Calculated properties

Task: estimate the MACE-MPA-0+D3(BJ) (machine-learned potential) result for a Sb dopant on a Se site (Sb_Se) in CdHg2S2Se (C2, No. 5) (substituted fraction x = 1/4).
Answer: energy of substitution 0.99 eV

Q: What does PET-OMat-S (machine-learned potential) give for a Si dopant on a Bi site (Si_Bi) in RbLi2BiCl6 (R-3, No. 148) (substituted fraction x = 1/4)?
A: The energy of substitution is 1.06 eV.

Task: estimate the DFT-LDA result for a Cu dopant on a Zn site (Cu_Zn) (next to 3 S and 1 Te) in ordered Cd0.5Zn0.5S0.75Te0.25 (Pm, No. 6) (substituted fraction x = 1/8).
Answer: energy of substitution 1.40 eV

Task: estimate the DFT (r2SCAN) result for a Pd dopant on a W site (Pd_W) in tetragonal WO3 (P4/ncc, No. 130) (substituted fraction x = 1/8).
Answer: energy of substitution 11.68 eV